First-principles data

crystal & case & method & remark & result \\
\hline
dried amorphous SiO2, with strained, exposed Si and 1.4 free OH per nm² & reaction O-H* + Si2Cl6 → O-Si(SiCl3)Cl2* + HCl (first ligand exchange; SiCl3 = trichlorosilyl), lateral cell size 1.45 nm² & HSE06-D3(BJ)//r2SCAN+rVV10 with a CCSD(T) cluster correction & not checked against measurements; may bind too strongly, as part of the slab is held; one patch of a glass that a learned potential made & adsorption energy before reaction (negative if bound) -0.93 eV \\
F-covered Ge(001)-2×1 & reaction H2(g) + F* → H* + HF(g) (exchange with a surface group; the two bonds swap partners) at a surface Ge atom, 2.56 nm² cell & r2SCAN+rVV10 & not checked against measurements & adsorption energy before reaction (negative if bound) -0.10 eV; reaction energy (from the separated reactants to the separated products) 0.15 eV; reaction energy (from the separated reactants to the adsorbed products, before desorption) -0.40 eV; desorption energy of the gaseous product 0.55 eV \\
clean InN(0001)-(2×2) with In adatoms & reaction Zn(C2H5)2(g) → ZnC2H5* + C2H5* (dissociative adsorption; ZnC2H5 goes to the In rest atom and C2H5 to the In adatom) at an adatom and the nearest rest atom (bare In and bare In), lateral cell area of 1.30 nm² & rev-vdW-DF2//r2SCAN+rVV10 & not checked against measurements; an electron probably moves on adsorption; its electronic state is in doubt; the surface has already gained unpaired spins & adsorption energy before reaction (negative if bound) -0.87 eV \\
otherwise H-terminated Si(110) & reaction SiH3CH3(g) → SiH2CH3* + H* (dissociative adsorption) at two top atoms that face each other across a trough (bare Si and bare Si), lateral cell area of 1.25 nm² & HSE06-D3(BJ)//r2SCAN+rVV10 & not checked against measurements & adsorption energy before reaction (negative if bound) -0.40 eV; reaction energy (from the separated reactants to the product) -2.57 eV \\
bare m-HfO₂(001) surface & etch step SOCl2(g) → Cl (on 2 Hf) + SOCl (on 2 Hf and 1 O), with the surface's Hf-O parted (SOCl2 breaking its S-Cl bond), A = 1.06 nm² per surface cell & RPBE//r2SCAN+rVV10 & not checked against measurements; the surface is metastable, as it has a lower form & adsorption energy before reaction (negative if bound) -0.05 eV; reaction energy (from the separated reactants to the product) -1.28 eV \\
otherwise H-covered AlN(0001) & reaction B(C2H5)3(g) + NH2* → NH(B(C2H5)2)* + C2H6(g) (exchange with a surface group; the two bonds swap partners) at a surface Al atom, H on three top atoms in four, a neighbouring Al bears H, 1.00 nm² cell & RPBE//r2SCAN+rVV10 & not checked against measurements; includes a rearrangement of the surface; the surface rearranged as it relaxed & adsorption energy before reaction (negative if bound) 0.59 eV \\
(0001) face of β-Si₃N₄ bearing 6.0 NH₂ and 6.0 NH per 100 Å² & reaction NH2* + aniline → NHPh* + NH3 (surface group's replacement), lateral cell size 1.50 nm² & RPBE//r2SCAN+rVV10 & not checked against measurements & adsorption energy before reaction (negative if bound) 0.16 eV; reaction energy (from the separated reactants to the separated products) 0.78 eV; reaction energy (from the separated reactants to the separated products, at the best site found) 0.31 eV; reaction energy (from the separated reactants to the adsorbed products, before desorption) 0.97 eV; desorption energy of the gaseous product -0.19 eV \\
LiF(100) & ligand transfer F* + NbCl5 → Cl* + NbFCl4, which hands Cl to a top Li atom (originally bonded to 5 F), 1.18 nm² cell & ωB97M-V//r2SCAN+rVV10 & not checked against measurements & adsorption energy before reaction (negative if bound) -1.25 eV; reaction energy (from the separated reactants to the separated products) -0.03 eV; reaction energy (from the separated reactants to the adsorbed products, before desorption) -1.06 eV; desorption energy of the gaseous product 1.03 eV \\
bare wurtzite ZnO(10-10) & reaction AlCl3 → AlCl2* + Cl* (dissociative adsorption), 1.34 nm² cell & r2SCAN+rVV10 & not checked against measurements & adsorption energy before reaction (negative if bound) -3.78 eV; reaction energy (from the separated reactants to the product) -3.75 eV; reaction energy (from the separated reactants to the product, at the best site found) -3.97 eV \\
4H-SiC(000-1) surface with each topmost C atom terminated by one H atom & etch step H2O2(g) → H2O (near the surface, with no covalent bond to it) + O (on the site's neighbour Si and a further C), with the surface's Si-C parted (the first reaction of H2O2 near the C-Si back bond of (*Si)3CH), 0.98 nm² slab model & RPBE//r2SCAN+rVV10 & not checked against measurements; on the hexagonally stacked one of this polytype's two terraces & adsorption energy before reaction (negative if bound) 0.11 eV; reaction energy (from the separated reactants to the product) -1.31 eV \\